| Crystal | Case | Method | Remark | Result |
|---|---|---|---|---|
| w-AlN with Mg at 18.8% of the metal sites and charge-balancing vacancies at 6.25% of the N sites | zero stress, one Al39Mg9N45 special quasirandom structure (SQS) | DFT-LDA | the same calculation in HSE06 missed its lab check | computed band gap (counting any defect levels) 1.02 eV |
| wz-Al0.67Sc0.33N with a cation-site In concentration of 2.08% | zero stress, one Al31Sc16InN48 special quasirandom structure (SQS) | HSE06 on r2SCAN+rVV10 geometries | this method missed its lab check | computed band gap (counting any defect levels) 4.65 eV |
| rutile TiO2 | (110) film strained 25% of the way to the lattice of MoO2, space group Imma | HSE06 on r2SCAN+rVV10 geometries | not checked against measurements | computed band gap 3.44 eV |
| wz-AlN with a cation-site B concentration of 8.33% | zero stress, one Al44B4N48 special quasirandom structure (SQS) | r2SCAN+rVV10 | the same calculation in HSE06 missed its lab check | computed band gap (counting any defect levels) 4.94 eV |
| rutile TiO2 with 2 Al for Ti and 1 O vacancy in 8 formula units | lowest arrangement found, (101) film strained 50% of the way to the lattice of RuO2, space group P1 | DD-PBE0 on r2SCAN+rVV10 geometries | not checked against measurements | computed band gap 3.78 eV |
| monoclinic HfO2, space group P21/c, with La on 3.12% and Nb on 3.12% of cation sites | zero stress, one Hf30LaNbO64 special quasirandom structure (SQS) | HSE06 on r2SCAN+rVV10 geometries | not checked against measurements | computed band gap (counting any defect levels) 4.52 eV |
| polar orthorhombic (Pca2_1) HfO2, La on 6.25% of cation sites, Sc on 6.25% of cation sites, compensating O vacancies on 3.12% of O sites | fully relaxed, one Hf28La2Sc2O62 SQS, uniform switching through the tetragonal P4_2/nmc structure | HSE06 on r2SCAN+rVV10 geometries | the tetragonal structure is no minimum here, so the path may pass by others | computed band gap (at the transition state) 5.21 eV |
| polar orthorhombic Hf0.5Zr0.5O2 (space group 29) with a cation-site C fraction of 6.25% | fully relaxed, one Hf15Zr15C2O64 SQS, uniform switching through the tetragonal P4_2/nmc structure | HSE06 on r2SCAN+rVV10 geometries | the tetragonal structure is distorted | computed band gap (at the transition state) 5.55 eV |
| AlN (wurtzite), Zn content 8.33% and Si content 8.33% of cation sites | zero stress, one Al40Zn4Si4N48 special quasirandom structure (SQS) | DFT (PBEsol) | the same calculation in HSE06 missed its lab check | computed band gap (counting any defect levels) 3.20 eV |
| the 180° domain wall on (11-20) in wurtzite ZnO | the armchair inversion boundary, at -4% biaxial strain across the polar axis | r2SCAN+rVV10 | not checked against measurements; small changes of the gap are unreliable | computed band gap (of a single domain, on the supercell's k-mesh) 1.15 eV; computed band gap (with the walls, on the supercell's k-mesh) 1.15 eV; valence band maximum relative to that of a single domain 0.05 eV; ΔE_CBM (vs. single domain) 0.06 eV |
| polar orthorhombic (Pca21) Hf0.5Zr0.5O2 with Ce on 3.12% of the cation sites | stress-free, one quasi-random Zr16Hf15CeO64 cell, uniform polarization reversal through the tetragonal structure | HSE06 on r2SCAN+rVV10 geometries | - | computed band gap (at the transition state) 4.23 eV |
| polar Pca2₁ orthorhombic Hf0.5Zr0.5O2 | (101) film, -2% biaxial strain, one Hf16Zr16O64 SQS | r2SCAN+rVV10 | not checked against measurements | computed band gap 4.62 eV |